Computed values

Within PBEsol, CoPtCu6 (P-6m2) is found to have a C13 of 119.2 GPa, a C33 of 312.8 GPa, a C44 of 48.73 GPa, a maximum spin magnetic moment on a single atom of 1.485 μB, a Poisson's ratio (Voigt–Reuss–Hill average) of 0.364 and an aggregate compressional wave velocity VP of 4.832 km/s. Within r2SCAN, TiS2 (R-3m) (at 4 GPa) is found to have a calculated bandgap energy of 0.00 eV. As measured, TiS2 (1T, P-3m1) at ambient pressure has a band gap of 0.17 eV.